Simulation summary

Ba2CoIr3O12 (C2/m) by r2SCAN+U → density of states at the Fermi level with spin-orbit coupling 0.40 per eV per atom
URh2Zn20 (Fd-3m) by r2SCAN meta-GGA → density of states at the Fermi level with spin-orbit coupling 0.31 per eV per atom